First-principles data

compound & symmetry & case & functional & remark & smallest-magnitude principal value of the ⁶⁷Zn hyperfine tensor [MHz] & ⁶⁷Zn principal hyperfine coupling constant (intermediate in magnitude) [MHz] & zinc-67 hyperfine interaction along the principal axis of strongest coupling [MHz] \\
\hline
wurtzite ZnO & P63mc & N on O's site next to interstitial Li, charge +1, spin 1/2, about Cs symmetry, nucleus: Zn with 3 O at 1.93 to 1.94 Å and 1 N at 2.18 Å, 2.18 Å from the atom with the most spin & DFT-HSE06 & the isotropic part lacks core polarization & 4.75 & -22.1 & -23.0 \\